formula; space group; functional; magnetic moment [μ_B/atom]
AuGeAs; Cc; optB86b-vdW; 0.00
monoclinic NaAsSe2; C2/c, No. 15; r2SCAN meta-GGA; 0.00
LiAlS4; P21/c; r2SCAN meta-GGA; 0.00
rhombohedral CsHfS2; R-3m, No. 166; DFT (PBE); 0.00
FrUTaO6; P41; r2SCAN meta-GGA; 0.00
orthorhombic Ir2Ga2Ge; Pbcn, No. 60; r2SCAN+rVV10; 0.00
tetragonal CsLiS; P4/nmm, No. 129; r2SCAN+rVV10; 0.00
Sc2Co3Si; R-3m; DFT (PBE); 0.00
monoclinic Al2Te5; C2/m, No. 12; r2SCAN+rVV10; 0.00
orthorhombic NbRuB3; Cmcm, No. 63; r2SCAN meta-GGA; 0.00
CaThSe2; R-3m; r2SCAN meta-GGA; 0.00
trigonal CdSb2O6; P-31m, No. 162; DFT (PBE); 0.00